Computed values

[r²SCAN+rVV10 with HSE06 band edges] AlGa4Sb5 (R3m, #160), Mg incorporated on the Al sublattice (MgAl): ε(0/-) − E_v = 0.02 eV, E_c − ε(0/-) = 0.94 eV
[r²SCAN] BaNiS2 (P4/nmm), (001) surface, ending in S over Ba: outward relaxation of surface S atoms relative to the slab center = 0.01 Å
[r²SCAN] CaCu2O3 (Pmmn, #59): magnetic moment = 0.00 μB/atom
[r²SCAN] Ba7Nb(BO3)6 (R-3), (3-2-12) surface, ending in O over 2 O: specific surface energy = 0.71 J/m²
[r²SCAN] SSb3Zr5(0001) surface (P63/mcm, #193), top layer Zr3Sb3, then Zr2S: WF = 3.81 eV
[r²SCAN with HSE06 band edges] SrY2Si3O10 (P-1), F on O's site, site 2i at 0.03 0.71 0.04, in the growth that favours it most: formation energy at the VBM for charge state +1 = -3.31 eV, formation energy at the VBM for charge state 0 = 2.47 eV, formation energy at the VBM for charge state -1 = 7.64 eV
[r²SCAN] Gd5Ru2(100) surface (C2/c, #15), top layer Gd, then Ru: atom-projected moment m of the Gd atoms closest to the surface = 7.23 μ_B, atom-projected moment m of the Ru atoms closest to the surface = 0.40 μ_B
[r²SCAN] D022 Al3Ta (I4/mmm, #139), neutral missing Al atom (VAl), Wyckoff position 2b (0, 0, 0.5), in the Al-rich limit: ΔE_f without atomic relaxation = 2.23 eV, total moment difference (final − initial) = 0.0 μ_B
[r²SCAN+rVV10] half-Heusler AuBiCa, isolated Cu solute atom (remark: it replaces Au; with a chemical potential of -0.51 eV for the replaced atom): heat of solution with respect to the pure elemental solute = 0.27 eV
[r²SCAN] Cu6Fe2S8Sn(110) surface (P-4m2, #115), top layer half a layer of Cu, then 2 S: atom-projected moment m of the Fe atoms closest to the surface = 3.06 μ_B
[r²SCAN+rVV10] AlBaGaSe4(110) surface (P4/nbm, #125), top layer half a layer of Ba, then Se, from the bulk band edges: electron affinity (EA) = 1.89 eV
[HSE06] Pb3SnTe4(111) surface (P4/mmm, #123), top layer PbTe, then SnTe, from the bulk band edges: ionization energy = 4.28 eV
[r²SCAN] Al10V(110) surface (Fd-3m, #227), top layer 5 Al, then 2 Al: WF = 4.12 eV
[r²SCAN with HSE06 band edges] Ga3O14SbSi2Sr3 (P321, #150), W incorporated on the Sb sublattice (WSb): unpaired electron number in the q = +1 state = 0.00, unpaired electron number in the q = 0 state = 1, unpaired electron number in the q = -1 state = 2
[r²SCAN+rVV10] GeSSe(100) surface (P21/c, #14), top layer SeS, then Ge, from the bulk band edges: ionization energy = 6.20 eV
[r²SCAN+rVV10 with HSE06 band edges] In2Se6Zn3 (R3, #146), Mg incorporated on the In sublattice (MgIn), at (0, 0, 0.16) on Wyckoff site 3a, growth optimized to form this defect (remark: further charges may be stable): formation energy at the VBM for charge state 0 = 0.95 eV, formation energy at the VBM for charge state -1 = 1.36 eV
[r²SCAN] C3Hf4N(10-11) surface (R-3m, #166), top layer Hf, then C, Hf, C, Hf and C and, on the other side, top layer N, then Hf: mean surface energy γ = 4.20 J/m², mean tensile surface stress averaged over in-plane directions = -2.0 N/m
[r²SCAN+U] BaMn2O5Y (P4/mmm, #123), neutral missing Y atom (VY), Y-rich regime: defect formation energy = 8.32 eV
[HSE06] zinc-blende CdTe (F-43m), As on Te's site next to P on Te's site: total magnetic moment in charge state +2 = 0 μ_B, total magnetic moment in charge state -2 = 0 μ_B
[r²SCAN with HSE06 band edges] Mg4N4Ti (P-1, #2), missing N atom (VN), 2i site at (0.34, 0.32, 0.53), under the growth conditions most favorable for the defect: formation energy with the Fermi level at midgap = 0.02 eV
[r²SCAN with HSE06 band edges] Al3C3Sc (P63/mmc, #194), interstitial Al (Al_{i}), in the growth limit that most favours this defect (remark: further charges may be stable): formation energy at the VBM for charge state +3 = 1.10 eV, formation energy at the VBM for charge state +2 = 1.83 eV, formation energy at the VBM for charge state +1 = 2.56 eV, formation energy at the VBM for charge state 0 = 3.31 eV
[r²SCAN with HSE06 band edges] BaMo3O10 (P21/c, #14), La incorporated on the Ba sublattice (LaBa) (remark: further charges may be stable): ε(+/0) − E_v = 3.21 eV, E_c − ε(+/0) = 0.55 eV
[r²SCAN+rVV10] CdIn4As4Se (R3m), (01-120) surface, ending in CdIn4As4Se over CdIn4As4Se: mean surface energy γ = 0.65 J/m², mean tensile surface stress averaged over in-plane directions = 0.5 N/m
[r²SCAN] CaCuO7P2 (P21/c, #14), neutral missing P atom (VP), in the phosphorus-rich limit, 4e position at fractional coordinates 0.33, 0.2, 0.01: ΔE_f without atomic relaxation = 15.82 eV, total moment difference (final − initial) = 1 μ_B